Formula, Space group, System, Method, Remark, Result, observed
Co7Fe3, #12, (510)-oriented surface, DFT (r2SCAN), -, surface energy 2.52 J/m², -
Ti(0001) on BaO-ended BaZrO3(001) (cubic perovskite structure), -, -, r²SCAN+rVV10, -, spacing 2.47 Å, -
cubic Nb(110)/hexagonal Nb3Te4(10-10), -, -, r²SCAN+rVV10, -, work of separation 2.21 J/m²; shortest distance across 2.66 Å; contact potential -0.00862 eV, -
P42/nmc Nb4O5(100) on P4mm BaTiO3(110), -, -, r²SCAN+rVV10, this method failed a lab check: work of separation, work of separation 2.42 J/m², -
P63/mmc Mg(0001) on Pm-3m NiAl(110), -, -, r²SCAN+rVV10, -, work of separation 2.00 J/m²; shortest distance across 2.49 Å; contact potential -1.02 eV, -
R-3m Sb2Te3(0001) on Ibam SiS2(100), -, -, r²SCAN+rVV10, -, work of separation 0.141 J/m²; shortest distance across 3.76 Å; interface dipole 0.0641 eV, -
"rhombohedral MoS2(0001)/cubic C(110), coincidence cell 3", -, -, r²SCAN+rVV10, -, shortest distance across 3.26 Å, -
hexagonal Hf2S(0001)/tetragonal AgYTe2(001), -, -, r²SCAN+rVV10, -, shortest distance across 2.85 Å; interface dipole 0.423 eV, -
"P63/mmc Be(0001) on P6/mmm HfB2(0001), fit 2", -, -, r²SCAN+rVV10, -, work of separation 4.26 J/m²; shortest distance across 2.51 Å; contact potential 0.583 eV, -
"hexagonal CdS(10-10) with a cubic TmAu(100) overlayer, coincidence cell 4", -, -, r²SCAN+rVV10 with HSE06 band edges, this method failed a lab check: a barrier's change between two metals on one substrate; 4f levels left out, electron barrier -0.159 eV; hole barrier 2.35 eV, -
tetragonal In(101)/tetragonal Pt3Ge(101), -, -, r²SCAN+rVV10, -, work of separation 2.42 J/m²; shortest distance across 2.72 Å; contact potential -1.44 eV, -
tetragonal NdOBr(001)/cubic GaAs(100) interface, -, -, r²SCAN+rVV10 with HSE06 band edges, 4f levels left out, valence offset (film less substrate) -3.15 eV; conduction offset (film less substrate) 1.04 eV, -
"AlAs1−xSbx (x = 0.25)/InxAl1−xAs (x = 0.5) heterojunction, strained to InP (110)", -, -, HSE06 + SOC, -, electron barrier from the first layer into the second -0.297 eV; hole barrier from the first layer into the second 0.118 eV; computed first layer's gap 1.60 eV; computed second layer's gap 1.42 eV, -
cubic Lu2O3(110)/rhombohedral NdAlO3(11-20), -, -, r²SCAN+rVV10, -, work of separation 1.77 J/m²; shortest distance across 2.11 Å; interface dipole -1.64 eV, -
"hexagonal Tb(0001)/cubic Nb(100), coincidence cell 4", -, -, r²SCAN+rVV10, -, work of separation 2.92 J/m²; shortest distance across 2.88 Å; contact potential -0.375 eV, -
monoclinic SrBi2O4(100)/hexagonal BeO(11-20), -, -, r²SCAN+rVV10, -, work of separation 0.409 J/m²; shortest distance across 1.74 Å; interface dipole -1.18 eV, -
cubic RuAl(110)/rhombohedral AgScO2(01-12), -, -, r²SCAN+rVV10, -, shortest distance across 1.92 Å; interface dipole 0.939 eV, -
cubic Xe(111)/monoclinic HfZrO4(001) [ferroelectric hafnia (100)] interface, -, -, r²SCAN+rVV10 with HSE06 band edges, -, valence offset (film less substrate) 0.294 eV; conduction offset (film less substrate) 1.54 eV, -
Fm-3m Ir(100) on P63mc GaN(11-20), -, -, r²SCAN+rVV10, this method failed a lab check: work of separation, work of separation 3.19 J/m², -
Zn/Si(001) Schottky contact, -, -, r²SCAN with HSE06 band edges, -, electron barrier 0.554 eV; hole barrier 0.565 eV, "Zn on Si: Schottky barrier for electrons = 0.75 eV ((111) face, n-type, polycrystalline contact, C-V), Schottky barrier for holes = 0.5 eV (p-type)"
"cubic Al(100)/cubic Bi12SiO20(110), coincidence cell 2", -, -, r²SCAN+rVV10, this method failed a lab check: work of separation, work of separation 1.69 J/m², -
hexagonal Sc2O2S(0001)/cubic PbS(100) interface, -, -, r²SCAN+rVV10 with HSE06 band edges, -, valence offset (film less substrate) -1.34 eV; conduction offset (film less substrate) 1.46 eV, -
BaSi3 on amorphous HfO2, -, -, DFT (r2SCAN), a learned potential made the glass; this method failed a lab check: effective work function on HfO₂, effective work function 3.28 eV, -
"ZnTe/CdS1−xSex (x = 0.75) heterojunction, strained to ZnTe (001)", -, -, HSE06 + SOC, -, electron barrier from the first layer into the second -1.36 eV; hole barrier from the first layer into the second 0.872 eV; computed first layer's gap 1.99 eV; computed second layer's gap 1.50 eV, -
cubic Mo(110)/monoclinic LiTa3O8(110), -, -, r²SCAN+rVV10, this method failed a lab check: work of separation, work of separation 1.85 J/m², -
"Fm-3m Cu(111) on F-43m CdSe(111)A, fit 3", -, -, r²SCAN+rVV10 with HSE06 band edges, this method failed a lab check: a barrier's change between two metals on one substrate, electron barrier 0.481 eV; hole barrier 0.910 eV, "Cu on CdSe: Schottky barrier for electrons = 0.33 eV (300 K, n-type)"
tetragonal MgF2(101)/tetragonal CoF2(101) interface, -, -, r²SCAN+rVV10 with HSE06 band edges, -, valence offset (film less substrate) -3.06 eV; conduction offset (film less substrate) 1.60 eV, -
rhombohedral KNdS2(0001)/rhombohedral CaCN2(01-12) interface, -, -, r²SCAN+rVV10 with HSE06 band edges, 4f levels left out, valence offset (film less substrate) 2.04 eV; conduction offset (film less substrate) 0.258 eV, -
cubic Pb(100)/monoclinic CaGa4O7(110), -, -, r²SCAN+rVV10, this method failed a lab check: work of separation, work of separation 0.984 J/m², -
trigonal BaMg2P2(0001)/rhombohedral CaCN2(01-12) interface, -, -, r²SCAN+rVV10 with HSE06 band edges, -, valence offset (film less substrate) 2.04 eV; conduction offset (film less substrate) -1.06 eV, -
hexagonal SrAs(10-10) with a cubic Au(111) overlayer, -, -, r²SCAN+rVV10 with HSE06 band edges, this method failed a lab check: a barrier's change between two metals on one substrate, electron barrier 0.0461 eV; hole barrier 0.525 eV, -
"tetragonal SrMoO4(101)/cubic Ge(111), coincidence cell 3", -, -, r²SCAN+rVV10, -, work of separation 0.533 J/m²; shortest distance across 2.00 Å; interface dipole -2.22 eV, -